BH3* on Mo(110) was studied in rev-vdW-DF2 (remark: this method missed its lab check), where its adsorption energy ΔE_ads (exothermic negative) equals -2.97 eV.
GeCl4 adsorbed on amorphous Al2O3 with 7.2 OH per nm² (coverage 0.90 per nm², intact) was studied in HSE06-D3//r²SCAN+rVV10 (remark: not checked against measurements; one small patch, and a learned potential made the glass; the surface is metastable, as it has a lower form; a bond of the surface opens), where its adsorbate binding energy Eb (more negative = stronger binding) equals -1.02 eV.
(benzene)(1,3-cyclohexadiene)ruthenium adsorbed on β-Si3N4(0001) with 6.0 F and 6.0 NH per nm² (0.67 intact molecules per nm²) was studied in HSE06-D3//r²SCAN+rVV10 (remark: not checked against measurements), where its adsorbate binding energy Eb (more negative = stronger binding) equals -0.74 eV.
NH2 on 4H-polytype SiC(0001) whose top Si atoms each carry one H (1.02 intact molecules per nm²) was studied in RPBE-D3//r²SCAN+rVV10 (remark: not checked against measurements; at best metastable, as a reacted form is lower in r2SCAN+rVV10), where its adsorbate binding energy Eb (more negative = stronger binding) equals -0.13 eV.
AuMe3(PMe3) adsorbed on bare Cu(111) (0.67 intact molecules per nm²) was studied in r²SCAN+rVV10 (remark: this method missed its lab check), where its adsorbate binding energy Eb (more negative = stronger binding) equals -1.29 eV.
SiH2(NHtBu)2 adsorbed on amorphous SiO2 with 4.1 Si-CH3 per nm² (0.69 intact molecules per nm²) was studied in r²SCAN+rVV10 (remark: not checked against measurements; one small patch, and a learned potential made the glass), where its adsorbate binding energy Eb (more negative = stronger binding) equals -0.65 eV.
F atom adsorbed on Rh(111) at an AlF precoverage of 9.9 nm⁻² (surface cell area 1.01 nm²) was studied in r²SCAN+rVV10//rev-vdW-DF2 (remark: the same calculation in rev-vdW-DF2 missed its lab check on clean surfaces; the layer rearranges into a higher form than its reference, and a lower one may exist; the slab's lower magnetic state isn't used), where its adsorption energy ΔE_ads (exothermic negative) equals -2.11 eV and its coverage-induced change in adsorption energy from the clean surface (positive if weaker) equals 1.63 eV.
Within rev-vdW-DF2, CH2CCH2* on Ru(0001) (remark: this method missed its lab check) is found to have an adsorption energy ΔE_ads (exothermic negative) of -2.58 eV and a reaction energy of formation from gaseous CH4 and gaseous H2 of 2.12 eV.
Ti(OMe)4 adsorbed on Si(100)-(2×1), with one Cl on each dimer atom (coverage 0.85 per nm², intact) was studied in rev-vdW-DF2//r²SCAN+rVV10 (remark: not checked against measurements; counts from the monomer, though the vapour can be largely dimers; at best metastable, as a reacted form is lower in r2SCAN+rVV10), where its adsorbate binding energy Eb (more negative = stronger binding) equals -0.45 eV.
Within RPBE-D3//r²SCAN+rVV10, CHF3 adsorbed on bare rutile TiO2(110) (coverage 0.87 per nm², intact) (remark: not checked against measurements; depends on the slab's thickness) is found to have an adsorbate binding energy Eb (more negative = stronger binding) of -0.34 eV.
Within r²SCAN+rVV10//rev-vdW-DF2, TaF3* on the N-terminated ε-TaN(10-11) surface (remark: the same calculation in rev-vdW-DF2 missed its lab check) is found to have an adsorption energy ΔE_ads (exothermic negative) of -5.39 eV and a formation energy referenced to solid Ta and gas-phase HF and H2 of -6.07 eV.
Within RPA+rSE@PBEsol//r²SCAN+rVV10, AlMe3 adsorbed on bare monoclinic HfO2(001) (0.95 intact molecules per nm²) (remark: not checked against measurements; counts from the monomer, though the vapour can be largely dimers; the surface is metastable, as it has a lower form; at best metastable, as a reacted form is lower in r2SCAN+rVV10) is found to have an adsorbate binding energy Eb (more negative = stronger binding) of -2.28 eV.